Computed values

Mg4YAg [Pmma], Zn-on-Mg substitution (ZnMg) (next to 2 Ag, 8 Mg and 2 Y), 1 of 16 replaced by optPBE-vdW → density of states within about 0.4 eV of the Fermi level 0.501 states/eV per atom
HfZr5P2As2 [Cm] by r2SCAN → density of states within about 0.4 eV of the Fermi level 0.544 states/eV per atom, energy of mixing from Hf3PAs and Zr3PAs in the Cmcm structure 3.790 meV/atom
BaInGe [P3m1], neutral Ge antisite on the In site (GeIn), 27 atoms per supercell by r2SCAN → mean outward shift of the defect site's first shell of neighbours -0.099 Å, largest shift of a host atom 0.101 Å
Hg6SSe5 [C2], Sb substituting for Se (site 2 of 3), 1 in 15 by r²SCAN+D3(BJ) → lattice constant a 7.480 Å, lattice constant b 4.314 Å, lattice constant c 19.56 Å, mean distance from the doped site to its 2 nearest neighbours 2.670 Å, change in volume per atom 0.787 %
Au5Ag4In6 [Cm], Ge-on-In substitution (GeIn) (site 1 of 6), 1 of 18 replaced by HSE06 → density of states within about 0.4 eV of the Fermi level 0.310 states/eV per atom
GaAl3Sb4 [Cc], neutral Sb vacancy (site 4 of 4), 32-atom cell, from the pure elements by OFR2 (remark: doubtful: it includes the strain energy of another functional's geometry) → formation energy 3.6 eV
In4GaP2As3 [P1], neutral As vacancy (VAs) (site 3 of 3), 30 atoms per supercell by r2SCAN → calculated widest gap near the Fermi level 0.392 eV, calculated gap between filled and empty levels 0.000 eV
VMoSi, (10-10) film, about 12 Å thick (on the ordered crystal's own axes), with Nb for the outermost V by HSE06 → density of states within about 0.2 eV of the Fermi level 0.527 states/eV per atom
InGa3Se4, nanosheet by PBEsol+D3(BJ) → calculated widest gap near the Fermi level 1.666 eV, calculated gap between filled and empty levels 1.666 eV
In7GaSe5S3 [Pm], nanosheet, 1-layer slab by HSE06+D3(BJ) → electron effective mass 0.21 m_e
CrIr4(001) slab [I4/m], film thickness 5.7 Å by PBEsol → surface energy 3.4 J/m2
Ta3TiRu4 [Im-3m] by r2SCAN (remark: doubtful: the cell and its end members may not have kept one structure) → energy of mixing from TiRu and TaRu in the Pm-3m structure -11.60 meV/atom
Sn3Ge2S2Se8 [Cm] by HSE06+D3 → mean spacing of the layers 6.294 Å
LaAgAsF, film, in (100) orientation,, ~8 Å thick, indexed on the ordered crystal's axes by HISS → electron affinity 3.5 eV
CrN [I4/mmm], Pb substituting for Cr, 1 in 16 by PBEsol+DMFT → largest lasting moment of a d shell in the paramagnet 2.844 μB, largest instantaneous moment of a d shell 3.060 μB
La5Ga4Al(101) slab [P4/mmm], film thickness 3.6 Å by r²SCAN+SOC (remark: doubtful) → density of states within about 0.2 eV of the Fermi level 1.315 states/eV per atom
Ca6TiO8 [Fm-3m] by PBEsol → elastic constant C44 73.64 GPa, Poisson's ratio (Hill average) 0.227
In2Ga3AlSb6 [Pm], neutral Al antisite on the Ga site (AlGa) (site 3 of 3), 24-atom cell, chemical potentials of the pure elements by MACE-MPA-0 (machine-learned potential) → formation energy 0.0 eV
CoNiSn4(11-20) slab [R-3m], film thickness 6.5 Å by r2SCAN → surface energy 0.9 J/m2
Y6ScInN8 [P2/m], neutral In-on-Y antisite (site 3 of 4), 32-atom cell by CAM-B3LYP → calculated widest gap near the Fermi level 4.666 eV, calculated gap between filled and empty levels 4.666 eV
SrGa3Al4 [P4/mmm] by WC → density of states within about 0.4 eV of the Fermi level 0.290 states/eV per atom
TaW6Al [P4/mmm], Zn-on-Al substitution (ZnAl), 1 of 4 replaced by HSE06 (remark: doubtful: it includes the strain energy of another functional's geometry) → substitution energy 1.1 eV
HfMn4Al [F-43m], Fe-on-Mn substitution (FeMn), 1 of 16 replaced by PBEsol (remark: doubtful: two programs disagree under PBEsol) → net spin moment of the cell 6.807 μB
TiAu3Zn2(110) slab [P4/mmm], film thickness 8.6 Å by r2SCAN → mean distance to the nearest neighbour 2.692 Å, distance between the film's outermost nuclei 6.667 Å, shortest distance between two atoms 2.645 Å
Sr2FeCoN4 [Cmc21] by PET-OMat-S (machine-learned potential) → shear modulus (Hill average) 32.02 GPa, Young's modulus (Hill average) 85.93 GPa, highest zone-centre vibration of the computed cell 805.3 cm⁻¹, energy of mixing from SrFeN2 and SrCoN2 in the Cmce structure -14.29 meV/atom, Poisson's ratio (Hill average) 0.342, longitudinal speed of sound in a polycrystal 5.128 km/s
Mn3Ga4 [R-3m] by HSE06 → density of states within about 0.2 eV of the Fermi level 0.448 states/eV per atom, spin polarisation near the Fermi level -41.86 %, largest spin moment on one atom 3.670 μB
ScMn4P2(100) slab [P4_2/mnm], film thickness 13.5 Å by r²SCAN-L (remark: doubtful) → density of states within about 0.2 eV of the Fermi level 0.834 states/eV per atom
arsenopyrite-type RhP2 [P21/c], (100) surface, 15.8 Å film by r2SCAN → mean distance to the nearest neighbour 2.230 Å, distance between the film's outermost nuclei 14.03 Å, shortest distance between two atoms 2.167 Å
W5Mo3 [R32], neutral Mo vacancy, 32-atom cell, W-rich by r2SCAN → formation energy 4.1 eV
Ta2WMo5N8 [P3m1] by vdW-DF3-opt2 → density of states within about 0.4 eV of the Fermi level 0.365 states/eV per atom
SrAuP(11-20) slab [P6_3/mmc], film thickness 6.5 Å by HSE06 → calculated band gap 0.6 eV
kesterite CuAgZnSnS4 by PBEsol → elastic Debye temperature 271.8 K